Calculated properties

hafnon (HfSiO4), v_{O}–v_{O} complex, charge -2, atom: Hf with 5 O at 2.12 to 2.51 Å and 2 Si at 2.65 to 2.75 Å, 1.6 Å from the defect
functional: r2SCAN meta-GGA
remark: the vacancy's electrons may be shared out unevenly
QTAIM atomic charge of Hf in the ground state: 2.02 e
Bader charge difference Δq of Hf (defective minus pristine crystal): -0.72 e